HfO2: monoclinic HfO2 with 1 N and 1 O added, in charge state −1, structure a0283b by PBEsol -> energy from the start -2.32 eV
InSe: monolayer InSe with 1 Au and 2 O added, and 1 Se removed, structure d7d4e5 by PBEsol -> energy from the start -2.32 eV
Si: silicon with 3 C, 1 O and 1 H added, in charge state −1, structure 8a3379 by r2SCAN -> energy from the start -1.96 eV
AlN: AlN with 1 C and 2 O added, and 2 N removed, structure 9576e8 by PBEsol -> energy from the start -1.51 eV